Au₂CdS₄Sn in Pmn2₁ was studied in SCAN, where its computed minimum vertical band gap equals 1.102 eV.